Computed values

Crystal, Space group, System, Theory, Remark, Result
NbAu, P4/nmm, -, MS-B86bl, -, DOS within ~0.2 eV of E_F 0.820 states/eV per atom; mean magnitude of the group velocity on the Fermi surface 4.983 10⁵ m/s
SrAs2, P21/m, -, SCAN, -, DOS within ~0.2 eV of E_F 0.078 states/eV per atom
ScTa3Ag4, I4mm, -, DFT-r2SCAN, -, DOS within ~0.2 eV of E_F 0.568 states/eV per atom
Zn2C, P63/mmc, -, DFT (LDA), -, DOS within ~0.2 eV of E_F 0.345 states/eV per atom
B2 RuAl, -, sheared by +3% between the [001] and [110] axes, HSEsol, -, DOS within ~0.2 eV of E_F 0.610 states/eV per atom; mean magnitude of the group velocity on the Fermi surface 6.884 10⁵ m/s; E_strained − E_unstrained 5.104 meV atom⁻¹; shear stress component 4.225 GPa
InGa2, I4/mmm, -, optB86b-vdW, -, DOS within ~0.2 eV of E_F 0.377 states/eV per atom; mean magnitude of the group velocity on the Fermi surface 11.44 10⁵ m/s
Hg4Cu, I4/mmm, -, DFT-HSE06, -, DOS within ~0.2 eV of E_F 0.322 states/eV per atom
Nb3CoAl3Si2, P-62m, -, DFT-HSE06, -, DOS within ~0.2 eV of E_F 0.282 states/eV per atom
Cu2Al, I4/mmm, keeping the Au2Al lattice, optB88-vdW, -, DOS within ~0.2 eV of E_F 0.334 states/eV per atom; mean magnitude of the group velocity on the Fermi surface 9.524 10⁵ m/s
Heusler HfPd2Sn, Fm-3m, +1.6% biaxial strain in the (001) plane, DFT-HSE06, -, DOS within ~0.2 eV of E_F 0.296 states/eV per atom; mean magnitude of the group velocity on the Fermi surface 6.113 10⁵ m/s; E_strained − E_unstrained 0.231 meV atom⁻¹; half-trace of the in-plane stress tensor (compression negative) -0.040 GPa
Mo3Rh5, Amm2, -, WC, "doubtful: the average over energy may be far from the value at the Fermi level itself, and can even change the other way", DOS within ~0.2 eV of E_F 0.842 states/eV per atom
Ni2Au, Fd-3m, -, DFT-HSE06, -, DOS within ~0.2 eV of E_F 0.660 states/eV per atom
Sc3Cu2Zn, P4/mmm, -, DFT-PBEsol, -, DOS within ~0.2 eV of E_F 0.738 states/eV per atom
Y3AgGa2, P4/mmm, keeping the Sc3AgGa2 lattice, DFT-HSE06, -, DOS within ~0.2 eV of E_F 0.416 states/eV per atom
BaCuInSi2, I-4m2, -, LAK, -, DOS within ~0.2 eV of E_F 0.180 states/eV per atom
Hf2Ru6B, Fm-3m, -, WC, -, DOS within ~0.2 eV of E_F 1.202 states/eV per atom
V6PtAl, Pm-3, -, optPBE-vdW, -, DOS within ~0.2 eV of E_F 1.444 states/eV per atom
TiPtNi2, P4/mmm, -, LAK, -, DOS within ~0.2 eV of E_F 0.278 states/eV per atom; mean magnitude of the group velocity on the Fermi surface 2.642 10⁵ m/s
CaVNiAs2, I-4m2, on the lattice of SrVNiAs2, DFT-HSE06, -, DOS within ~0.2 eV of E_F 0.184 states/eV per atom; spin polarization near the Fermi level 19.84 %; largest atomic spin magnetic moment 1.895 μ_B
ordered Mo0.4W0.6C, Amm2, -, DFT-PBEsol, -, DOS within ~0.2 eV of E_F 0.181 states/eV per atom; Voigt–Reuss–Hill shear modulus 281.9 GPa; polycrystalline Young's modulus (Hill) 682.8 GPa; polycrystalline Poisson's ratio ν (Hill average) 0.211; aggregate compressional wave velocity V_P 7.686 km/s; transverse elastic wave velocity in the polycrystal 4.651 km/s
Ti2VMoN4, P-6m2, -, rev-vdW-DF2, -, DOS within ~0.2 eV of E_F 0.579 states/eV per atom
B20 NiSi, P213, -2% biaxial strain in the (001) plane, DFT-HSE06, -, DOS within ~0.2 eV of E_F 0.192 states/eV per atom; E_strained − E_unstrained 2.258 meV atom⁻¹; half-trace of the in-plane stress tensor (compression negative) -2.616 GPa
SrAuZn2Ge, I4mm, on the lattice of CaAuZn2Ge, DFT-HSE06, -, DOS within ~0.2 eV of E_F 0.257 states/eV per atom
Mg2Ga, P-62m, keeping the Mg2Si lattice, DFT-PBEsol, doubtful, DOS within ~0.2 eV of E_F 0.494 states/eV per atom